PET-OMat-S (machine-learned potential) run on Ca3Co4Ga2 (#12) finished: shear modulus (VRH average) = 25.99 GPa, VRH Young's modulus = 68.63 GPa, Poisson's ratio ν_H in the Hill approximation = 0.320, polycrystalline longitudinal elastic wave velocity v_l = 4.513 km s⁻¹, transverse acoustic velocity v_T in polycrystalline form = 2.320 km s⁻¹, elastic-constant Debye temperature T_D = 290.2 K
PET-OMat-S+D3(BJ) (machine-learned potential) run on Rb2LiCrBr6 (#164) finished: average volume per atom = 29.2 Å³/atom
GGA-PBEsol run on GaAlAsSb (#1), neutral vacant As site (VAs) (site 2 of 3), relative to the pure elements, supercell of 36 atoms finished: E_form = 3.37 eV
GGA-PBEsol run on Cs2TlCl5 (#107), (100) surface, d_slab = 11.6 Å finished: conduction band minimum below the vacuum level = 4.83 eV
GGA-PBEsol run on ZrNi6Ge6 (#162), Ge-site Al (AlGe) (site 2 of 3), on 1 of 18 sublattice sites finished: DOS near E_F (about ±0.4 eV) = 0.641 states/eV per atom
r2SCAN meta-GGA run on Hg5Zn3Te8 (P1), neutral Zn-on-Te antisite (site 4 of 8), 32-atom cell finished: average outward breathing displacement of the defect's nearest neighbours = -0.002 Å, greatest distance moved by any host atom = 0.593 Å
GGA-PBEsol run on CaF2 (Fm-3m), Ta substituting for Ca, 1 in 8 finished: substitution energy E_sub = 8.88 eV
RS-DDH run on Cs2Li4AsSb (#25) finished: calculated widest gap in the density of states around E_F = 1.600 eV, calculated highest occupied to lowest unoccupied eigenvalue gap = 1.600 eV